Simulation summary

Crystal  Space group  Theory  Lattice thermal conductivity along a at 300 K by the Boltzmann equation in r2SCAN [W/(m K)]  Lattice thermal conductivity along b at 300 K by the Boltzmann equation in r2SCAN [W/(m K)]  Lattice thermal conductivity along c at 300 K by the Boltzmann equation in r2SCAN [W/(m K)]  Free path beyond which half of the heat is carried at 300 K by the Boltzmann equation in r2SCAN [nm]  Mean lattice thermal conductivity with one isotope of each element at 300 K by the Boltzmann equation in r2SCAN [W/(m K)]  Share of the heat-carrying phonons' scattering that is by four-phonon collisions at 300 K by the Boltzmann equation in r2SCAN [%]
CaGeTe$_{2}$  Pm  r²SCAN+rVV10  3.71  5.27  2.94  16.3  4.08  13.8